According to HSE06, a silicon–carbon defect pair (Si_{Hf}–C_{O}) in HfO2 (space group Pca21, #29) (charge -1, spin 1/2, on the O site with 4 Hf at a mean 2.18 Å, about C1 symmetry, nucleus: O with 3 Hf at 2.03 to 2.10 Å, 2.48 Å from the atom with the most spin) (remark: this charge is never the stable one; the electron may be partly the host's own) has an oxygen-17 hyperfine interaction tensor eigenvalue closest to zero of -32.2 MHz, a ¹⁷O A-tensor eigenvalue of intermediate magnitude of -32.5 MHz, an oxygen-17 hyperfine interaction tensor eigenvalue farthest from zero of -62.8 MHz and an A_iso^core(¹⁷O) of 7.81 MHz.
According to HSE06, a substitutional tantalum impurity at the gallium site in beta-Ga2O3 (space group C2/m, #12) (charge +1, spin 1/2, on the Ga site with 6 O at a mean 2.00 Å, about Cs symmetry, nucleus: O with 2 Ga at 1.85 to 1.97 Å and 1 Ta at 2.01 Å, 2.01 Å from the atom with the most spin, mean of 2 alike) (remark: sensitive to the k-mesh) has an oxygen-17 hyperfine interaction tensor eigenvalue closest to zero of -4.51 MHz, a ¹⁷O A-tensor eigenvalue of intermediate magnitude of 7.94 MHz, an oxygen-17 hyperfine interaction tensor eigenvalue farthest from zero of 9.09 MHz and an A_iso^core(¹⁷O) of 0.58 MHz.